First-principles data

rutile TiO2 (P42/mnm), interstitial H, charge 0, spin 1/2, about C1 symmetry, nucleus: Ti with 6 O at 1.90 to 2.01 Å, 3.56 Å from the atom with the most spin | PBEsol on HSE06 geometries (remark: not checked against measurements) | CQ(⁴⁷Ti) -13.9 MHz